{"formula": "ZrTi", "sg": "C2/m", "xc": "MACE-MPA-0 (machine-learned potential)", "mixing energy relative to Zr and Ti in the P63/mmc structure [meV per atom]": 50.34}